K4SrCl6 in #167 was studied in r2SCAN+rVV10, where its modulus of the chlorine nuclear quadrupole coupling e²Qq/h equals 1.85 MHz and its highest Cl NQR frequency equals 0.989 MHz.